Calculated properties

hydroxylated β-Ga<sub>2</sub>O<sub>3</sub>(010) surface with 5.8 terminal and 5.8 bridging OH groups per nm², surface Ga atom (bonded to 4 O, and to N of the adsorbate; 1.8 Å below the adsorbate-free surface's top heavy atom) beside the adsorbed product of the step OH* + aniline → NHPh* + H2O, adsorbate coverage of 0.73 per nm²; r2SCAN+rVV10 (remark: the product may have lower forms); min. Ga-O bond distance 1.90 Å; longest Ga–O bond length 2.07 Å; gallium–nitrogen bond distance to the adsorbate 1.88 Å
the gas-phase dissociation BFI2 → BFI + I; r2SCAN-D4//ωB97X-D3(BJ) (remark: not checked against measurements); bond dissociation energy at 0 K 3.29 eV
In-Zn-O in the amorphous phase (In:Zn at. ratio 2:1), O atom (bonded to 2 In and 1 Zn; 3.22 Å from the defect) at an O vacancy holding one H (charge -1; as H on metal; the missing O was bonded to 3 In and 1 Zn; nearest metals In at 1.8 Å, In at 2.0 Å, Zn at 2.1 Å, In at 3.2 Å and In at 3.4 Å); r²SCAN (remark: not checked against measurements; a learned potential made the glass; it may ionize in a larger cell; metals trap two of the electrons, and in HSE06 such forms are almost never as stable as charge +1; includes a lasting rearrangement of the glass; without the cell's charged background, about 0.2 eV higher per unit of positive charge; with the core hole its sign may differ); initial-state contribution to the O 1s binding energy shift from the average over O atoms in the defect-free film -0.21 eV; initial-state contribution to the O 1s binding energy shift, referenced to the same atom with no defect present 0.14 eV
amorphous InGaZnO4, O atom (bonded to 2 In and 1 Zn at 1.91 to 2.10 Å), defect-free, quenched sample 6; r2SCAN with semicore states (remark: such values missed their lab check; a learned potential made the glass); ¹⁷O quadrupole coupling constant (C_Q) 5.43 MHz
SiH3(NMe2) adsorbed on bare Si0.5Ge0.5(100), with buckled dimers (p(2×2)), molecular adsorption, coverage 0.82 nm⁻²; RPBE-D3//r2SCAN+rVV10 (remark: the same calculation in r2SCAN+rVV10 missed its lab check; one random arrangement of the alloy; at best metastable, as a reacted form is lower in r2SCAN+rVV10); E<sub>ads</sub> (negative for stable adsorption) -1.20 eV
gas-phase dissociative electron attachment e⁻ + Ni(PMe3) → Ni⁻ + PMe3; PBE0-D3(BJ)//ωB97X-D3(BJ) (remark: not checked against measurements; the double hybrid and the other functionals disagree; a ground state's spin is unsure); thermochemical reaction threshold ΔE(0 K) 0.05 eV
electron-induced dipolar dissociation of gaseous SiF<sub>2</sub>(NH<sub>2</sub>) into SiF<sub>2</sub>⁺ and NH<sub>2</sub>⁻; ωB97M-V//ωB97X-D3(BJ) (remark: not checked against measurements); thermochemical reaction threshold ΔE(0 K) 12.50 eV
bare, unpassivated (100) TiN, O atom (bonded to C) of intact adsorbed CO, adsorbate coverage of 0.86 per nm²; r2SCAN+rVV10; r(O-C) 1.14 Å; Δz above the uppermost heavy atom of the adsorbate-free surface 3.2 Å
MnP-type NiSi, nickel vacancy (V<sub>Ni</sub>); RPBE (remark: not checked against measurements); Ω<sub>rel</sub> -4.7 Å^3; slope of the defect formation energy versus biaxial strain in the (001) plane (tensile positive) 65 meV/%; strain coefficient of the formation energy for uniaxial stress along [100], tension positive 0 meV/%
bare Ru(0001) surface, reaction HfCp(NMe2)3 → Hf(C5H5)(NMe2)2* + NMe2* (HfCp(NMe2)3 = (cyclopentadienyl)tris(dimethylamido)hafnium) at a full inhibitor layer of 1,3-dimethylimidazol-2-ylidene (bound by IMe → C5H7N2* + ½ H2; 3.8 per nm²), 1.57 nm² supercell; r2SCAN+rVV10 (remark: not checked against measurements; a surface atom is drawn up, over an unknown barrier; from a constrained structure, not a true saddle); ΔE<sub>TS</sub> (vs. separated reactants) 5.13 eV; E<sub>TS</sub> − E<sub>IS</sub>, with the adsorbed state as initial state (IS) 5.84 eV; increase in TS energy caused by the inhibitor, relative to the uninhibited surface, each at its best site 7.62 eV
MgCp2 adsorbed on dried amorphous SiO2, with strained, exposed Si and 1.4 free OH per nm², coverage 0.69 per nm², intact; HSE06-D3//r2SCAN+rVV10 (remark: the same calculation in r2SCAN+rVV10 missed its lab check; partly dissociated, with a bond stretched by over 18%; one small patch, and a learned potential made the glass; the surface is metastable, as it has a lower form; at best metastable, as a reacted form is lower in r2SCAN+rVV10); E<sub>ads</sub> (negative for stable adsorption) -1.19 eV
perovskite SrTiO<sub>3</sub>/BaZrO<sub>3</sub> (110) superlattice, period of 2 + 2 cation layers, stress-free P2 structure, a ≤ b in pseudocubic notation; GGA-PBEsol (remark: not checked against measurements); a-axis length 4.018 Å; cell length b 4.030 Å; c 4.116 Å; formula unit volume V<sub>fu</sub> 66.65 Å^3; average cation–anion–cation bond angle between linked octahedra 170.1 °